{"compound": "a-Si₃N₄ surface at coverages of 4.3 nm⁻² for NH₂ and 4.3 nm⁻² for NH", "system": "Zr atom (bonded to 3 N and 5 C, and to N of the surface) of intact adsorbed ZrCp(NMe2)3, adsorbed at a surface density of 0.86 × 10¹⁴ per cm²", "method": "r²SCAN+rVV10", "remark": "one small patch, and a learned potential made the glass; the surface is metastable, as it has a lower form; partly dissociated, with a bond stretched by over 18%; a bond of the surface opens", "shortest Zr–N bond [Å]": 2.08, "maximum bond distance r_max(Zr–N) [Å]": 2.53, "shortest Zr–C bond [Å]": 2.51, "maximum bond distance r_max(Zr–C) [Å]": 2.54, "distance from adsorbate Zr to the bonded surface N atom [Å]": 2.39, "height along the surface normal, measured from the adsorbate-free slab's topmost heavy atom [Å]": 1.6}
{"compound": "adsorbate-free CoSi₂(111) cut to expose an intact Si-Co-Si sandwich layer", "system": "Zr atom (bonded to 4 N, and to 3 Co of the surface) of intact adsorbed Zr(NEtMe)4, adsorbed at a surface density of 0.91 × 10¹⁴ per cm²", "method": "r²SCAN+rVV10", "shortest Zr–N bond [Å]": 2.12, "maximum bond distance r_max(Zr–N) [Å]": 2.34, "shortest Zr(adsorbate)–Co(surface) bond length [Å]": 3.23, "length of the longest bond from zirconium to surface cobalt [Å]": 3.28, "height along the surface normal, measured from the adsorbate-free slab's topmost heavy atom [Å]": 1.9}
{"compound": "hydroxylated α-Al2O3(0001), with 15.3 bridging OH per nm²", "system": "Zr atom (in C4H12N2Zr; bonded to 2 N, and to 3 O of the surface) of the adsorbed product of the step O-H* + O-Zr(NMe2)3* → (O)2Zr(NMe2)2* + HNMe2 (earlier: Zr(NMe2)4 binds at O-H and loses NMe2 as HNMe2), coverage 0.73 per nm²", "method": "r²SCAN+rVV10", "remark": "the product may have lower forms", "shortest Zr–N bond [Å]": 2.12, "maximum bond distance r_max(Zr–N) [Å]": 2.13, "shortest Zr(adsorbate)–O(surface) bond length [Å]": 1.94, "length of the longest bond from zirconium to surface oxygen [Å]": 2.34, "height along the surface normal, measured from the adsorbate-free slab's topmost heavy atom [Å]": 1.2}